First-principles data

Compound; Symmetry; Functional; Spectral reflectance R(λ) at 450 nm [%]; Spectral reflectance R(λ) at 550 nm [%]; Spectral reflectance R(λ) at 633 nm [%]; Spectral reflectance R(λ) at 650 nm [%]
tetragonal Ba₂Pt₄Zn₃Ga; P4̄m2; r2SCAN; 45; 57; 63; 64
YPtSn; Pnma; r2SCAN; 40; 43; 46; 46
ScRhCuSn; F-43m; r2SCAN; 43; 39; 54; 55
tetragonal Sr₅SnGe₂; I4/mcm; r2SCAN; 51; 47; 43; 42
orthorhombic Sc₃PtGa₂AlGe₂; Amm2; r2SCAN; 51; 52; 50; 49
Y3RuZn2; P4/mmm; r2SCAN; 45; 52; 51; 50
RuOF; P21/c; r2SCAN; 29; 34; 37; 38
tetragonal Sc₄MgAl₃; P4/mmm; r2SCAN; 55; 60; 60; 60
monoclinic Y₆SnTe₂Se₃; C2/m; r²SCAN+rVV10; 34; 30; 32; 32
AgAuZn5; Imma; r2SCAN; 70; 66; 61; 61
Fe3Co4Ir; P4/mmm; r2SCAN; 52; 55; 58; 59
cubic MgTiRh₂; Fm3̄m; r2SCAN; 52; 47; 45; 47
monoclinic AgSn₂Sb₂; C2/m; r²SCAN+rVV10; 71; 68; 65; 64
Y2Ga3Sn; Pmm2; r2SCAN; 49; 60; 64; 63
cubic Li₂CuSn; F4̄3m; r2SCAN; 24; 20; 83; 85
monoclinic Ca₃Ag₈; C2/m; r2SCAN; 72; 75; 73; 73
Sc3Mg3Ag2; Pmmm; r2SCAN; 48; 50; 54; 55
tetragonal Ca₂NiCoO₆; I4/m; r²SCAN+U; 47; 46; 42; 43
Sc3MgC4; Immm; r2SCAN; 34; 42; 42; 44
monoclinic TaW₂Mo₈; C2/m; r2SCAN; 59; 57; 60; 61
Ca3MgGa3; Cmcm; r2SCAN; 53; 66; 67; 66
hexagonal V₄SnSiC₂; P6̄m2; r2SCAN; 45; 51; 51; 51
orthorhombic Ba₃Sn₂Ge₂; Immm; r2SCAN; 47; 40; 34; 34
Ta2NbIr; Fm-3m; r2SCAN; 61; 64; 69; 70
rhombohedral Zn₄TlP₃; R3̄m; r2SCAN; 47; 40; 38; 37
tetragonal CaZnGa₃; I4mm; r2SCAN; 58; 60; 64; 64
tetragonal Mg₅Pd₄Pt; P4/mmm; r2SCAN; 55; 63; 69; 70
orthorhombic La₆Ga₅Al; Immm; r2SCAN; 63; 64; 58; 59
tetragonal Sc₂TiMnSi₂; P4̄m2; r2SCAN; 46; 49; 49; 49
orthorhombic Sc₅RhPd₂; Pbam; r2SCAN; 41; 46; 55; 55
rhombohedral Ca₄In₃; R3̄; r2SCAN; 54; 59; 62; 62
PtInAl; Pnma; r2SCAN; 57; 60; 59; 60